Computed values

- a-InGaZnO (In:Ga:Zn = 5:1:3), Zn atom (neighbours O at 2.04, 2.05, 2.05, 2.07 and 2.23 Å; nearest metal In at 3.20 Å), quenched sample no. 2, free of defects: LAK ΔSCF on r²SCAN geometries (remark: not checked against measurements; a learned potential made the glass) E_B(Zn 2p) − ⟨E_B(Zn 2p, defect-free film)⟩ -0.24 eV
- wurtzite-structure AlN containing 25 at.% beryllium and 25 at.% tin relative to total cations, fully relaxed, single Al24Be12Sn12N48 SQS, single domain: DFT-r2SCAN (remark: not checked against measurements) piezoelectric constant e33 1.56 C m⁻², piezoelectric constant e31 -0.50 C m⁻², piezoelectric constant e15 -0.19 C m⁻², piezoelectric modulus e31,f of a laterally clamped film -1.00 C m⁻²
- the gas-phase reaction MoCl5 + Si(OH)(NH2)3 → Mo(OSi(NH2)3)Cl4 + HCl, second reactant: a molecular model of a silanol on nitride; surface modeled: silicon nitride: ωB97X-D3(BJ) Mo–Cl bond distance (reacting bond, first reactant) 2.28 Å, first-reactant Mayer bond order for the Mo–Cl bond that undergoes reaction 1.13, Mo partial charge in the first reactant (Hirshfeld scheme) 0.65 e, H–O bond length (reacting bond, second reactant) 0.96 Å, Mayer bond order of the reacting H-O bond in the second reactant 0.94
- low-density a-InGaZnO4 model with ρ = 5.53 g·cm⁻³, O atom (of those within 4 Å) whose 1s level changes most at an O vacancy holding two H (charge 0): r²SCAN ΔSCF (remark: not checked against measurements; a learned potential made the glass; some sites aren't minima in HSE06; some sites include a lasting rearrangement of the glass) O 1s ⟨ΔE_b⟩ over 8 sites (zero at the mean O binding energy of the film without defects) -0.34 eV, O 1s core-level binding energy shift relative to the O average in the defect-free film (minimum over 8 sites) -0.90 eV, O 1s BE shift vs. the defect-free film's O mean (highest of 8 sites) 0.12 eV, dispersion (1 s.d.) of oxygen 1s core-level shifts among 8 sites 0.30 eV
- Si(OH)2O(SiH2O) ring + OH⁻ reaction (aqueous, Si-O cleavage at Si(OH)2-O, strained SiO2 cluster model), plus 3 explicit H2O, etchant conc. 1 M, proceeding associatively: LC-ωPBE-D3(BJ)/SMD//B3LYP-D4 (remark: this method missed its lab check; in ωB97M-V/SMD it lies below a neighboring minimum, so is no barrier from that side) activation free energy from the separated reactants to the first transition state (Si–O bond formation) at 25 °C 11.9 kJ mol⁻¹, Gibbs free energy of TS3 (2 H transfers) relative to the separated reactants at 25 °C 7.1 kJ mol⁻¹
- one Y atom on free-standing monolayer 1H-WS2 with one S vacancy in the upper face, at the transition state for passing through: r²SCAN+rVV10 structural deformation energy of the sheet 8.43 eV
- the gas-phase dissociative electron attachment e⁻ + GeH3(iBu) → GeH3⁻ + iBu: B2GP-PLYP-D3(BJ)//ωB97X-D3(BJ) (remark: not checked against measurements) thermochemical reaction threshold ΔE(0 K) 1.68 eV
- amorphous Al2O3 with 7.2 OH per nm², bis(tert-butylimido)bis(dimethylamido)molybdenum adsorbed on a full inhibitor layer of butylphosphonic acid (bound by BuPO3H2 + OH* → PC4H10O3* + H2O; 5.4 per nm²), less one molecule per cell,, 1.11 nm² cell: transition-state theory on HSE06-D3(BJ)//r²SCAN+rVV10 (remark: not checked against measurements; crowded by its periodic images; one patch of a glass that a learned potential made; the reference layer relaxed to a lower form; the slab has a lower form; with estimated vibrations) Arrhenius activation energy of molecular desorption at 250 °C 0.77 eV, log10 of the first-order rate constant for molecular desorption in s⁻¹ at 150 °C 10.5, log10 of the first-order rate constant for molecular desorption in s⁻¹ at 250 °C 12.3
- single Cu adatom on the W_0.75Ag_0.25 top layer of W(110): r²SCAN+rVV10 (remark: this method missed its lab check on metal adatoms; the added element's arrangement is assumed) ΔE_ads from the free atom (negative = exothermic) -4.016 eV
- surface reaction H2* → 2 H* over the Si-terminated (10-12) plane of TaSi2: optB88-vdW//rev-vdW-DF2 (remark: not checked against measurements) reaction energy E_rxn, non-interacting separate adsorbates -0.58 eV
- the reaction CH3NCH2O* → CH3NCHO* + H* on Cu(111): RPBE//rev-vdW-DF2 (remark: not checked against measurements) reaction energy E_rxn, non-interacting separate adsorbates -0.98 eV
- V3B2 in P4/mbm, no. 127, r2SCAN lattice parameters and atomic positions: LAK (ρ₀λ)_a, constant mean free path 17.5 ×10⁻¹⁶ Ω m², c-axis ρ₀λ figure of merit in the constant-mean-free-path approximation 10.2 ×10⁻¹⁶ Ω m², resistivity-mean free path product ρλ in the constant-λ approximation (from the orientationally averaged conductivity) 14.1 ×10⁻¹⁶ Ω m²
- hydroxylated (111) surface of bixbyite In2O3 with a bridging OH density of 3.4 nm⁻², band of the bend of OH bonded to two In (one mode per cell) at the reacting site before the step O-H* + HfCl4 → O-HfCl3* + HCl, cell area 1.8 nm²: r²SCAN+rVV10 (remark: not checked against measurements) I_IR per cell (E ⊥ surface) 0.2 km/mol
- non-polar orthorhombic (Pbcn) HfO2 with Y on 6.25% of the cation sites, compensating vacancies on 1.56% of the O sites and uncompensated vacancies on 3.12% of the O sites, stress-free, one quasi-random Hf30Y2O61 cell: r²SCAN+rVV10 (remark: not checked against measurements; an electronic state is unsure) shortest lattice parameter of the pseudocubic cell 4.948 Å, pseudocubic lattice parameter b_pc, with a_pc ≤ b_pc ≤ c_pc 5.195 Å, long-axis lattice parameter of the pseudocubic cell 5.655 Å
- pristine (-111) facet of m-HfO2, Si atom (in SiH3; bonded to 3 H, and to 2 Hf of the surface) of reacted Si2H6 (split into SiH3 (on O) and SiH3 (on Hf)), coverage = 0.76/nm2: r²SCAN+rVV10 (remark: other products may be lower) shortest Si–H bond 1.50 Å, longest Si–H bond length 1.54 Å, shortest Si–Hf bond length to the surface 2.86 Å, maximum Si–Hf bond distance to the substrate 3.14 Å, z coordinate relative to the highest non-hydrogen atom of the slab without adsorbate 1.3 Å
- unsupported defect-free hexagonal BL SiO2 carrying a single boron atom, at the landing position: r²SCAN+rVV10 net spin moment 1 μB